First-principles data

We ran HSE06-D3(BJ)//r2SCAN+rVV10 on the reaction Si2H6(g) → SiH3* + SiH3* (dissociative adsorption) at the two atoms of one dimer (bare As and bare As) on bare c(4×4)β-reconstructed GaAs(001) surface (at the center dimer of a dimer block, 1.28 nm² supercell) (remark: r2SCAN+rVV10 missed its lab check on barriers; other bonds change too) and found that its reverse activation energy is 0.98 eV.